Calculated properties

Crystal, Space group, Case, Functional, Result
Ga2IrBa, R-3m, "(11-20) facet, film thickness 6.4 Å", DFT-r2SCAN, density of states within about 0.2 eV of the Fermi energy 0.755 states/eV per atom
InBi3S6, Cmc2_1, -, DFT-r2SCAN, cell length a 11.14 Å; cell parameter along the b axis 13.80 Å; unit-cell parameter c 6.672 Å